Computed values

Calculations on CeIn2GaI6 (space group #146) with r2SCAN+U yield an energy of formation of -0.94 eV/atom.

Calculations on Rh4PtZn2Sn (space group P4/mmm) with DFT (r2SCAN) yield an energy of formation of -0.33 eV/atom.

With r2SCAN+rVV10, we obtain for CsYSnTe3 (space group #11) an energy of formation of -1.20 eV/atom.

With DFT (r2SCAN), we obtain for Hg4As2O7 (space group #62) an energy of formation of -0.90 eV/atom.

With DFT (r2SCAN), we obtain for CrN (space group I4/m) an energy of formation of -0.48 eV/atom. When CrN (Fm-3m) is measured, the formation enthalpy is -121 kJ/mol (298 K).

With r2SCAN+rVV10, we obtain for caesium hexachlorotantalate (space group #15) an energy of formation of -1.93 eV/atom. As measured, CsTaCl6 (phase not stated) has a formation enthalpy of -1410 kJ/mol (single crystal, 298 K).

With r2SCAN+rVV10, we obtain for ScPuCl5 (space group #15) an energy of formation of -2.37 eV/atom.

With DFT (r2SCAN), we obtain for YMn2Al9 (space group #191) an energy of formation of -0.18 eV/atom.

Calculations on PbGa2NpBr8 (space group #10) with r2SCAN+rVV10 yield an energy of formation of -1.08 eV/atom.

With r2SCAN+U, we obtain for LuCo(CO3)2 (space group #148) an energy of formation of -1.98 eV/atom.

Calculations on C16H12N2O2 (space group #14) with r2SCAN+rVV10 yield an energy of formation of -0.11 eV/atom.

With r2SCAN+rVV10, we obtain for Li4Np3Se8 (space group #166) an energy of formation of -1.48 eV/atom.

With r2SCAN+U, we obtain for La3NpO6Cl3 (space group P63/m) an energy of formation of -3.34 eV/atom.

Calculations on Rb2PbNiF6 (space group #225) with r2SCAN+U yield an energy of formation of -2.67 eV/atom.

With DFT (r2SCAN), we obtain for Rb2HgZn3F12 (space group P21/m) an energy of formation of -2.29 eV/atom.

With r2SCAN+U+rVV10, we obtain for CsRb2CoCl5 (space group I4/mcm) an energy of formation of -1.91 eV/atom.